Computed values

## Tl3BrI2 (P4/mmm)
PBE results
harmonic average of the effective mass of holes over crystal directions: 0.699 m0

## Cd2MgPAs (P3m1), ε_[11-20] = +2.4%, uniaxial
SCAN results
elastic strain energy: 1.778 meV per atom
uniaxial stress σ (positive in tension): 1.214 GPa

## Pd3Co (Pm-3m)
BLYP results
DOS within ~0.2 eV of E_F: 1.756 states/eV per atom
mean carrier speed at the Fermi energy: 2.207 10⁵ m/s
spin polarisation in the vicinity of the Fermi level: -74.93 %
Hill shear modulus: 45.82 GPa
polycrystalline Young's modulus (Hill): 123.9 GPa
single-crystal elastic constant C11: 174.1 GPa

## AlMgNaO3 (C2/c)
PBEsol results
conduction-band effective mass: 0.34 m0

## FeMnSSe (R3m), -1.2% biaxial strain in the (10-10) plane
PBEsol results
calculated energy band gap: 0.00 eV

## B2 AgZn
PBEsol results
ρ: 9.497 g/cm3
mean nearest-neighbour distance: 2.700 Å
a: 3.117 Å
average distance from the Zn site to its 8 nearest neighbors: 2.700 Å
expt.: a = 3.156 Å (CsCl type)

## MoW2Si6 (C222), ε_[001] = -1.5%, uniaxial
WC results
remark: doubtful: it includes the strain energy of another functional's geometry
elastic strain energy: 3.641 meV per atom

## L10 iron platinum (P4/mmm)
PBE results
DOS within ~0.2 eV of E_F: 0.672 states/eV per atom
mean carrier speed at the Fermi energy: 5.023 10⁵ m/s
spin polarisation in the vicinity of the Fermi level: -41.09 %
Hill shear modulus: 93.94 GPa
polycrystalline Young's modulus (Hill): 244.3 GPa
single-crystal elastic constant C11: 381.7 GPa

## titanium(IV) oxide (P3221), ε_[1-100] = -0.8%, uniaxial
PBEsol+U results
remark: doubtful
harmonic average of the effective mass of holes over crystal directions: 1.724 m0
expt.: unstrained TiO2 (anatase, I41/amd): hole mass = 0.8 m_e

## BiSbTe3 (R3m)
r2SCAN0 results
calculated energy band gap: 0.90 eV

## Al2B2N3Sb (Pmm2)
r2SCAN results
calculated energy band gap: 0.00 eV

## In3SrNaP4 (P-43m)
MACE-MPA-0 (machine-learned potential) results
Hill shear modulus: 10.40 GPa
polycrystalline Young's modulus (Hill): 29.06 GPa
single-crystal elastic constant C11: 62.85 GPa
single-crystal elastic constant C12: 38.95 GPa
single-crystal elastic constant C44: 9.49 GPa
VRH Poisson's ratio: 0.397

## ordered SrZr0.5Ti0.5O3 (I4/m), uniaxial [110] strain of -2.25%, laterally clamped
PBEsol results
remark: doubtful
conduction-band effective mass: 0.79 m0

## Re3VZrHf (P63mc), -1.5% (0001) biaxial strain
PBE results
a: 5.217 Å
lattice parameter c: 8.597 Å
ρ: 14.41 g/cm3
mean nearest-neighbour distance: 2.745 Å
shortest center-to-vertex distance in the Zr coordination polyhedron: 3.060 Å
d_max from Zr to its first coordination shell: 3.224 Å

## GeBiSbTe4 (I-4m2)
PBE results
V/N: 33.2 A^3/atom

## PtSb2 (Pa-3), on the lattice of PtBi2
PBEsol results
minimum optical phonon frequency ω_min at the Γ point (imaginary modes negative): 65.95 cm^-1